Computed values

| formula | space group | system | method | result |
|---|---|---|---|---|
| AlN | - | Si-Zr pair (Si_Al–Zr_Al), charge 0, C1 symmetry, atom: the defect's Si, with 4 N as neighbours | r²SCAN | ωE (stiffest axis, all other atoms clamped) 607 cm^-1; Einstein wavenumber along the intermediate principal axis (all other atoms fixed) 543 cm^-1; Einstein-oscillator wavenumber ν̃_E for one atom vibrating along its axis of smallest force constant in an otherwise rigid lattice 522 cm^-1 |
| c-BN | - | N antisite on the B site (N_B), charge 0, C3v symmetry, atom: the defect's N, with 3 N as neighbours | HSE06 at r2SCAN's lattice | ωE (stiffest axis, all other atoms clamped) 1023 cm^-1 |
| hafnon (HfSiO₄) | - | Ti-H pair (Ti_Hf–Hᵢ), charge 0, C1 symmetry, atom: the defect's H, with 1 O as neighbours | r²SCAN | ωE (stiffest axis, all other atoms clamped) 3302 cm^-1; Einstein wavenumber along the intermediate principal axis (all other atoms fixed) 1068 cm^-1; Einstein-oscillator wavenumber ν̃_E for one atom vibrating along its axis of smallest force constant in an otherwise rigid lattice 715 cm^-1 |
| monoclinic ZrO2 | P21/c | N on O's site next to Ta on Zr's site, charge -1, at a 4-fold site of O, C1 symmetry, atom: the defect's N, with 1 Ta, 3 Zr and 1 O as neighbours | HSE06 at r2SCAN's lattice | ωE (stiffest axis, all other atoms clamped) 646 cm^-1 |
| diamond (C) | - | N-N pair (N_C–N_C), charge 0, D3d symmetry, atom: one of the defect's two N, with 3 C as neighbours | HSE06 at r2SCAN's lattice | ωE (stiffest axis, all other atoms clamped) 1030 cm^-1 |
| zinc-blende SiC | - | B-O pair (B_C–O_C), 3C polytype, charge +1, Cs symmetry, atom: the defect's O, with 4 Si as neighbours | r²SCAN | ωE (stiffest axis, all other atoms clamped) 438 cm^-1; Einstein wavenumber along the intermediate principal axis (all other atoms fixed) 411 cm^-1; Einstein-oscillator wavenumber ν̃_E for one atom vibrating along its axis of smallest force constant in an otherwise rigid lattice 360 cm^-1 |
| cubic Y₂O₃ | Ia-3 | Al-O pair (Al_Y–Oᵢ), charge 0, C1 symmetry, atom: the defect's Al, with 5 O as neighbours | r²SCAN | ωE (stiffest axis, all other atoms clamped) 445 cm^-1; Einstein wavenumber along the intermediate principal axis (all other atoms fixed) 419 cm^-1; Einstein-oscillator wavenumber ν̃_E for one atom vibrating along its axis of smallest force constant in an otherwise rigid lattice 332 cm^-1 |
| monoclinic HfO₂ | - | Li substitutional on Hf (Li_Hf), charge -1, C1 symmetry, atom: the defect's Li, with 5 O as neighbours | r²SCAN | ωE (stiffest axis, all other atoms clamped) 413 cm^-1; Einstein wavenumber along the intermediate principal axis (all other atoms fixed) 326 cm^-1; Einstein-oscillator wavenumber ν̃_E for one atom vibrating along its axis of smallest force constant in an otherwise rigid lattice 257 cm^-1 |
| GaAs | - | Si-vacancy pair (Si_Ga–Vac_Ga), charge -2, Cs symmetry, atom: the defect's Si, with 4 As as neighbours | r²SCAN | ωE (stiffest axis, all other atoms clamped) 354 cm^-1; Einstein wavenumber along the intermediate principal axis (all other atoms fixed) 326 cm^-1; Einstein-oscillator wavenumber ν̃_E for one atom vibrating along its axis of smallest force constant in an otherwise rigid lattice 324 cm^-1 |
| HfZrO₄ | Pc | C-Ti pair (C_O–Ti_Hf), polar orthorhombic phase, Hf and Zr in alternate (001) planes, charge -2, at a 4-fold site of O, C1 symmetry, atom: the defect's C, with 1 Ti, 2 Zr, 1 Hf and 4 O as neighbours | r²SCAN | ωE (stiffest axis, all other atoms clamped) 807 cm^-1; Einstein wavenumber along the intermediate principal axis (all other atoms fixed) 639 cm^-1; Einstein-oscillator wavenumber ν̃_E for one atom vibrating along its axis of smallest force constant in an otherwise rigid lattice 584 cm^-1 |
| 2H-MoS2 | P63/mmc | C on S's site next to C on S's site, 2H polytype, at the measured lattice, charge 0, D3h symmetry, atom: the other of the defect's two C, with 1 C and 3 Mo as neighbours | r²SCAN | ωE (stiffest axis, all other atoms clamped) 647 cm^-1; Einstein wavenumber along the intermediate principal axis (all other atoms fixed) 644 cm^-1; Einstein-oscillator wavenumber ν̃_E for one atom vibrating along its axis of smallest force constant in an otherwise rigid lattice 600 cm^-1 |
| GaSb | - | Be-Ga pair (Be_Ga–Ga_Sb), charge -1, C3v symmetry, atom: the defect's Be, with 3 Sb as neighbours | r²SCAN | ωE (stiffest axis, all other atoms clamped) 496 cm^-1; Einstein wavenumber along the intermediate principal axis (all other atoms fixed) 496 cm^-1; Einstein-oscillator wavenumber ν̃_E for one atom vibrating along its axis of smallest force constant in an otherwise rigid lattice 244 cm^-1 |